Simulation summary

formula & space group & system & functional & remark & result & experiment \\
\hline
TlMnF₆ & R3̄ & lattice fixed to that of TlCoF₆ & rMS-RPBEl & doubtful: the result may owe much to the strain of another method's geometry & density of states within about 0.2 eV of the Fermi energy 0.132 states/eV per atom; spin polarization P close to the Fermi level 0.86 %; maximum local spin moment 2.610 Bohr magnetons & - \\
Ta₄GeC₂P & P6̄m2 & - & r²SCAN-L & - & density of states within about 0.2 eV of the Fermi energy 0.259 states/eV per atom & - \\
Hf₆TeSe₃ & Amm2 & +1.5% isotropic strain within the (001) plane & HSE06+D3(BJ) & - & density of states within about 0.2 eV of the Fermi energy 0.289 states/eV per atom; strain energy 8.183 meV/atom; mean in-plane stress (negative in compression) 4.114 GPa & - \\
PdCu₂ & C2/m & uniaxially strained by -1.2% along [100] & HSE06 & - & density of states within about 0.2 eV of the Fermi energy 0.202 states/eV per atom; strain energy 0.429 meV/atom; σ (uniaxial, tension positive) -0.718 GPa & - \\
NiCu₄Sn & F4̄3m & - & LDA & - & density of states within about 0.2 eV of the Fermi energy 0.576 states/eV per atom & - \\
V3WSi2 & Fmm2 & on the lattice of Ta3WSi2 & LDA & - & density of states within about 0.2 eV of the Fermi energy 1.183 states/eV per atom & - \\
HfTiSe₄ & P2/m & +1% isotropic strain within the (100) plane & rVV10 & - & density of states within about 0.2 eV of the Fermi energy 0.221 states/eV per atom; strain energy 1.722 meV/atom; mean in-plane stress (negative in compression) 1.169 GPa & - \\
WRu2Ir & Cmcm & - & LDA & - & density of states within about 0.2 eV of the Fermi energy 0.652 states/eV per atom & - \\
PtGe2 & Fm-3m & - & BEEF-vdW & - & density of states within about 0.2 eV of the Fermi energy 0.447 states/eV per atom; average vF 7.719 10⁵ m/s; modulus of rigidity (Hill average) 9.95 GPa; Young's modulus (Voigt–Reuss–Hill average) 28.92 GPa; elastic stiffness coefficient c11 121.1 GPa; elastic stiffness coefficient c12 91.51 GPa & - \\
PtAuSn₄ & P4/mmm & - & LDA & - & density of states within about 0.2 eV of the Fermi energy 0.456 states/eV per atom & - \\
Nb4Pt & R-3m & - & PBEsol & - & density of states within about 0.2 eV of the Fermi energy 1.042 states/eV per atom; modulus of rigidity (Hill average) 69.86 GPa; Young's modulus (Voigt–Reuss–Hill average) 188.5 GPa; elastic stiffness coefficient c11 296.8 GPa; elastic stiffness coefficient c12 175.3 GPa; elastic stiffness coefficient c13 149.3 GPa & - \\
TaNiCuAl & F4̄3m & lattice fixed to that of TaIrCuAl & PBEsol & - & density of states within about 0.2 eV of the Fermi energy 0.504 states/eV per atom; average vF 4.205 10⁵ m/s; maximum local spin moment 0.000 Bohr magnetons & - \\
FePd₂Rh & I4̄m2 & at 4 GPa & rev-vdW-DF2 & - & density of states within about 0.2 eV of the Fermi energy 1.301 states/eV per atom; average vF 2.465 10⁵ m/s; spin polarization P close to the Fermi level 6.32 %; maximum local spin moment 3.023 Bohr magnetons & - \\
InB₃P₄ & Cm & - & r2SCAN & - & density of states within about 0.2 eV of the Fermi energy 0.033 states/eV per atom & - \\
Ti₆Ga₂P & P6̄2m & - & r2SCAN & - & density of states within about 0.2 eV of the Fermi energy 0.755 states/eV per atom & - \\
CrMn₂Ni & P4/mmm & uniaxially strained by +0.75% along [100] & r2SCAN & doubtful & density of states within about 0.2 eV of the Fermi energy 0.515 states/eV per atom; average vF 3.710 10⁵ m/s; spin polarization P close to the Fermi level -15.59 %; maximum local spin moment 3.775 Bohr magnetons; strain energy 0.232 meV/atom; σ (uniaxial, tension positive) 0.708 GPa & - \\
AuAl & P-6m2 & - & HSE06 & - & density of states within about 0.2 eV of the Fermi energy 0.241 states/eV per atom; average vF 13.52 10⁵ m/s & - \\
C38-type MnAlGe & - & - & OFR2 & - & density of states within about 0.2 eV of the Fermi energy 0.345 states/eV per atom; spin polarization P close to the Fermi level 29.32 %; maximum local spin moment 2.231 Bohr magnetons & ordered moment = 1.7 μB (Cu2Sb type, for Mn, M(I) site) \\
HfSeTe & P-3m1 & - & r²SCAN+rVV10 & - & density of states within about 0.2 eV of the Fermi energy 0.204 states/eV per atom & - \\
A15 Ta3Au & Pm-3n & -0.5% uniaxial strain along [001] & SCAN+rVV10 & - & density of states within about 0.2 eV of the Fermi energy 1.363 states/eV per atom; strain energy 0.552 meV/atom; σ (uniaxial, tension positive) -1.956 GPa & - \\
MgRhCuGa & F4̄3m & - & r2SCAN & - & density of states within about 0.2 eV of the Fermi energy 0.421 states/eV per atom; average vF 7.599 10⁵ m/s; polarization-averaged intraband plasma energy 7.212 eV; (ρλ)_avg over directions 8.068 10⁻¹⁶ Ω m² & - \\
V₂MoPd & P4/nmm & - & HSE06 & - & density of states within about 0.2 eV of the Fermi energy 0.456 states/eV per atom & - \\
Y₂PdAg & P4/mmm & -2% isotropic strain within the (110) plane & LDA & doubtful & density of states within about 0.2 eV of the Fermi energy 0.781 states/eV per atom; average vF 4.624 10⁵ m/s & - \\
In₂AlNSb₂ & P3m1 & at 6 GPa & r2SCAN & - & density of states within about 0.2 eV of the Fermi energy 0.159 states/eV per atom; polarization-averaged intraband plasma energy 2.384 eV; in-plane Drude plasma frequency 2.601 eV; c-axis unscreened plasma energy 1.876 eV; (ρλ)_avg over directions 54.44 10⁻¹⁶ Ω m²; ab-plane ρ × λ 47.17 10⁻¹⁶ Ω m² & - \\
Ti3Co2Ag3 & P-62m & on the lattice of Ti3Co2Cu3 & SG4 & - & density of states within about 0.2 eV of the Fermi energy 0.647 states/eV per atom & - \\
HfNi₅ & Cmmm & lattice fixed to that of HfPd₅ & PBEsol & - & density of states within about 0.2 eV of the Fermi energy 1.439 states/eV per atom; spin polarization P close to the Fermi level -24.15 %; maximum local spin moment 0.120 Bohr magnetons & - \\
La₄CuIn₃ & Pmm2 & - & vdW-DF2 & - & density of states within about 0.2 eV of the Fermi energy 1.319 states/eV per atom & - \\
Ta2CAs & R3m & - & PBEsol & - & density of states within about 0.2 eV of the Fermi energy 0.438 states/eV per atom; average vF 5.883 10⁵ m/s; modulus of rigidity (Hill average) 130.3 GPa; Young's modulus (Voigt–Reuss–Hill average) 330.4 GPa; elastic stiffness coefficient c11 370.4 GPa; elastic stiffness coefficient c12 120.8 GPa & - \\
gamma-Nb₄N₃ & - & - & r2SCAN & - & density of states within about 0.2 eV of the Fermi energy 0.366 states/eV per atom & - \\
ZrTi₂Al₂ & P4/mbm & - & PBEsol & - & density of states within about 0.2 eV of the Fermi energy 1.032 states/eV per atom; modulus of rigidity (Hill average) 74.67 GPa; Young's modulus (Voigt–Reuss–Hill average) 184.5 GPa; elastic stiffness coefficient c11 216.8 GPa; elastic stiffness coefficient c12 65.91 GPa; elastic stiffness coefficient c13 77.94 GPa & - \\
W₃MoCo₂ & Fmm2 & lattice fixed to that of Nb₃MoCo₂ & rSCAN & - & density of states within about 0.2 eV of the Fermi energy 0.940 states/eV per atom & - \\
HfFe5 & Cmmm & - & HSE06 & - & density of states within about 0.2 eV of the Fermi energy 0.365 states/eV per atom; spin polarization P close to the Fermi level -12.24 %; maximum local spin moment 3.188 Bohr magnetons & - \\